Ga on Al's site next to interstitial Cu in alpha-Al2O3 (R-3c) (charge 0, spin 1/2, about C3 symmetry, nucleus: O with 4 Al at 1.81 to 1.99 Å, 4.33 Å from the atom with the most spin, mean of 3 alike) was studied in r2SCAN on HSE06 geometries (remark: this charge is never the stable one), where its net spin within the atom's Voronoi cell equals 0.005 electrons.
Os at the Si position in 4H-silicon carbide (P6_3mc, hexagonal) (4H polytype, charge +2, spin 1, on the quasi-cubic site of Si, about C3v symmetry, nucleus: Si with 4 C at 1.86 to 1.94 Å, 3.11 Å from the atom with the most spin, mean of 3 alike) was studied in HSE06, where its net spin within the atom's Voronoi cell equals 0.027 electrons, its site-projected net spin of s character (PAW sphere) equals 0.005 electrons, its net p-electron spin within the atom's projector augmented-wave sphere equals 0.016 electrons and its d-orbital spin population in the atom's PAW sphere equals 0.002 electrons.
Within HSE06, Cd at the Si position in zinc-blende SiGe (F-43m, cubic) (an ordered alloy, charge 0, spin 1, about C3v symmetry, nucleus: Ge with 3 Si at 2.36 to 2.38 Å and 1 Cd at 2.60 Å, with the most spin, mean of 3 alike) (remark: the ground state is unsure; probably depends on the cell's size) is found to have a net spin within the atom's Voronoi cell of 0.236 electrons, a site-projected net spin of s character (PAW sphere) of 0.010 electrons, a net p-electron spin within the atom's projector augmented-wave sphere of 0.131 electrons and a d-orbital spin population in the atom's PAW sphere of 0.003 electrons.
Within r2SCAN on HSE06 geometries, Zn at the Ga position next to Mn at the Ga position in hexagonal gallium(III) nitride (charge -1, spin 2, about Cs symmetry, nucleus: N with 1 Mn at 1.89 Å, 2 Ga at 1.91 Å and 1 Zn at 2.09 Å, 1.89 Å from the atom with the most spin) is found to have a net spin within the atom's Voronoi cell of -0.041 electrons.
A substitutional S impurity next to a substitutional S impurity in diamond cubic silicon (charge +1, spin 1/2, about D3d symmetry, nucleus: Si with 4 Si at 2.35 to 2.36 Å, 4.47 Å from the atom with the most spin, mean of 6 alike) was studied in DD-PBE0 on HSE06 geometries (remark: probably depends on the cell's size; sensitive to the k-mesh), where its net spin within the atom's Voronoi cell equals 0.002 electrons.
A Li interstitial next to N at the O position in m-hafnia (charge -1, spin 1/2, on the O site with 4 Hf at a mean 2.20 Å, about C1 symmetry, nucleus: Hf with 6 O at 2.07 to 2.30 Å, 1 N at 2.16 Å and 1 Li at 2.68 Å, 3.34 Å from the atom with the most spin) was studied in DD-PBE0 on HSE06 geometries (remark: this charge is never the stable one), where its net spin within the atom's Voronoi cell equals 0.115 electrons.
N at the O position next to F at the O position in HZO (Pc, monoclinic) (polar orthorhombic phase, Hf and Zr in alternate (001) planes, charge +1, spin 1/2, on the O site with 1 Hf and 2 Zr at a mean 2.11 Å and the O site with 2 Hf and 1 Zr at a mean 2.11 Å, about C1 symmetry, nucleus: Zr with 6 O at 2.03 to 2.30 Å and 1 N at 2.22 Å, 2.22 Å from the atom with the most spin) was studied in PBEsol on HSE06 geometries (remark: this charge is never the stable one), where its net spin within the atom's Voronoi cell equals -0.005 electrons.
Within PBEsol on HSE06 geometries, Y at the Zr position next to Nb at the Zr position in monoclinic zirconium dioxide (charge -1, spin 1/2, about C1 symmetry, nucleus: Y with 7 O at 2.18 to 2.37 Å, part of the defect, 3.33 Å from the atom with the most spin) is found to have a net spin within the atom's Voronoi cell of 0.001 electrons.
Sr at the La position next to Si at the La position in A-lanthana (charge +1, spin 1/2, about C1 symmetry, nucleus: La with 7 O at 2.35 to 2.70 Å, 2.7 Å from the atom with the most spin) was studied in PBEsol on HSE06 geometries (remark: a lower, rearranged state exists), where its net spin within the atom's Voronoi cell equals -0.005 electrons.
Within r2SCAN on HSE06 geometries, Mn on Ti's site in tetragonal SrTiO3 (I4/mcm) (charge -2, spin 5/2, about Ci symmetry, nucleus: Ti with 6 O at 1.81 to 2.03 Å, 3.88 Å from the atom with the most spin, mean of 4 alike) (remark: some of the distortion may be the host's own) is found to have a net spin within the atom's Voronoi cell of 0.044 electrons.
Cd at the Si position in α-quartz silicon dioxide (charge -1, spin 1/2, about C1 symmetry, nucleus: Si with 4 O at 1.60 to 1.62 Å, 3.51 Å from the atom with the most spin) was studied in DD-PBE0 on HSE06 geometries, where its net spin within the atom's Voronoi cell equals 0.000 electrons.
Within PBEsol on HSE06 geometries, a substitutional N impurity next to a substitutional Ga impurity in germanium-I (at the measured lattice, charge -1, spin 1/2, about C3v symmetry, nucleus: Ga with 1 N at 2.14 Å and 3 Ge at 2.48 Å, part of the defect, 3.4 Å from the atom with the most spin) (remark: the cell is far too small for this state; sensitive to the k-mesh) is found to have a net spin within the atom's Voronoi cell of 0.019 electrons.
Sc at the Hf position in zircon-type hafnium orthosilicate (charge 0, spin 1/2, about C1 symmetry, nucleus: Hf with 8 O at 2.07 to 2.30 Å, 2.16 Å from the atom with the most spin) was studied in r2SCAN on HSE06 geometries (remark: a lower, rearranged state exists), where its net spin within the atom's Voronoi cell equals -0.011 electrons.
Si at the Ga position next to Mg at the Ga position in monoclinic gallium(III) oxide (charge +1, spin 1/2, on the Ga site with 4 O at a mean 1.84 Å and the Ga site with 6 O at a mean 2.00 Å, about C1 symmetry, nucleus: Si with 4 O at 1.64 to 1.66 Å, part of the defect, 4.48 Å from the atom with the most spin) was studied in DD-PBE0 on HSE06 geometries, where its net spin within the atom's Voronoi cell equals 0.000 electrons.
An In antisite on the P site in zinc-blende indium(III) phosphide (charge +1, spin 3/2, about Td symmetry, nucleus: In with 4 In at 2.84 to 2.85 Å, part of the defect and with the most spin) was studied in r2SCAN on HSE06 geometries, where its net spin within the atom's Voronoi cell equals 0.886 electrons.
A substitutional O impurity next to a substitutional Al impurity in carbon (Fd-3m, cubic) (charge -2, spin 1/2, about C1 symmetry, nucleus: C with 4 C at 1.53 to 1.55 Å, 2.33 Å from the atom with the most spin) was studied in r2SCAN on HSE06 geometries, where its net spin within the atom's Voronoi cell equals 0.019 electrons.